| crystal | system | theory | remark | result |
|---|---|---|---|---|
| amorphous mixed oxide of indium, gallium and zinc in the atomic proportions 2:1:2 | In atom (bonded to 6 O; 3.04 Å from the defect) at interstitial H (charge -1; as a hydroxyl; nearest metals Zn at 2.4 Å, Zn at 2.4 Å, Zn at 2.6 Å, In at 2.9 Å and In at 3.0 Å) | HSE06 on r2SCAN geometries | such values missed their lab check, which had only other elements; a learned potential made the glass; it may ionize in a larger cell; metals trap two of the electrons, and in HSE06 such forms are almost never as stable as charge +1; includes a lasting rearrangement of the glass | ¹¹⁵In quadrupolar coupling constant C_Q 225 MHz |
| gas-phase reaction Hf(NEtMe)4 + HF → HfF(NEtMe)3 + HNEtMe | - | PBE0-D3(BJ) | - | magnitude of the imaginary vibrational frequency at the first-order saddle point 75 cm^-1; d(F-H) of the breaking bond in the transition state 1.030 Å; d(Hf-N) of the breaking bond in the transition state 2.145 Å; internuclear distance of the partially formed N-H bond in the activated complex 1.450 Å; internuclear distance of the partially formed Hf-F bond in the activated complex 3.021 Å |
| hydrogen interstitial defect in amorphous In-Ga-Zn oxide of metal composition In:Ga:Zn = 3:1:2 | - | HSE06 | a learned potential made the glass; not checked against measurements; the RPA puts such levels lower in energy; some of its traps are shallow in r2SCAN, and may ionise in a larger cell | standard deviation over samples of the +1/-1 transition level, between each charge's most stable site 0.14 eV |
| bare InAs(001)-β2(2×4) | reaction 2 As (top layer) → As2(g) + a dimer vacancy (desorption of a group V dimer) at the two atoms of one dimer (bare As and bare As), for a top dimer in a 2.96 nm² periodic cell | HSE06-D3(BJ)//r2SCAN+rVV10 | not checked against measurements; for the first to leave a perfect terrace; no saddle was found | forward reaction barrier, Ea,fwd 3.29 eV |
| wurtzite AlN with Nd on 8.33% of the cation sites | stress-free, one quasi-random Al44Nd4N48 cell, uniform polarization reversal through the layered hexagonal structure | HSE06 on r2SCAN+rVV10 geometries | 4f levels left out | computed energy band gap (at the transition state) 3.5 eV |
| the gas-phase dissociative ionization e⁻ + InMe(OH2) → InMe + H2O⁺ + 2 e⁻ | - | CCSD(T)//ωB97X-D3(BJ) | not checked against measurements | thermochemical onset at 0 K 12.76 eV |
| nitrogen atom occupying an interstitial hole at the Σ3 (111)[11̄0] symmetric tilt CSL boundary in CsCl-structure RuAl | area per solute atom of 0.62 nm² | PBEsol | not checked against measurements | interstitial segregation energy from bulk RuAl at the lowest-energy segregation site (negative if exothermic) 0.20 eV |
| neutral complex [Ge(C₂H₂O₃)(OH)₂(H₂O)] in water | trigonal bipyramidal, singlet, ligand bound by 1 alcohol O and 1 carboxyl O; ligand, in any protonation state: glycolate | B3LYP-D4/C-PCM with no outer waters | - | O–H bond length for the most positively charged H 0.974 Å; zero-point energy 257.9 kJ mol⁻¹; CN_Ge 5 |
| gas-phase reaction Mg(NEtMe)2 + H2O → Mg(NEtMe)(OH) + HNEtMe | - | PBE0-D3(BJ) | not checked against measurements | enthalpy change of the reaction at 298 K -56.0 kJ mol⁻¹; reaction entropy at a temperature of 298 K and a pressure of 1 bar 54 J/(mol K) |
| elementary step WOCl₄* + H* → WOCl₃* + HCl* on W(110) | - | harmonic transition-state theory on r2SCAN+rVV10//rev-vdW-DF2 | the same calculation in rev-vdW-DF2 missed its lab check on barriers; the barrier may be far too high, as the path may not begin at the reactant's lowest pose; only an estimate, as no saddle converged | common logarithm of the rate constant of the forward reaction in s⁻¹ per site, at 200 °C and unit coverages -8.6; common logarithm of the rate constant of the forward reaction in s⁻¹ per site, at 300 °C and unit coverages -4.5; common logarithm of the rate constant of the forward reaction in s⁻¹ per site, at 400 °C and unit coverages -1.5; log10 of the reverse rate coefficient in s⁻¹ per surface site at 300 °C, for unit coverages of the reacting species 6.0 |
| the gas-phase dissociative electron attachment e⁻ + RuCl2(NH2) → RuCl2 + NH2⁻ | - | CCSD(T)//ωB97X-D3(BJ) | not checked against measurements | thermochemical onset at 0 K 1.48 eV |
| amorphous In-Ga-Zn oxide (In:Ga:Zn = 4:1:1) | O atom (bonded to 2 In, 1 Ga and 1 Zn; 2.58 Å from the defect) at interstitial H (charge -1; as H on metal; nearest metals Zn at 1.7 Å, In at 2.1 Å, Ga at 2.2 Å, In at 3.2 Å and In at 3.7 Å) | HSE06 on r2SCAN geometries | such values missed their lab check; a learned potential made the glass; usually not the lowest form at this charge; includes a lasting rearrangement of the glass | C_Q (e²qQ/h) of ¹⁷O -3.46 MHz |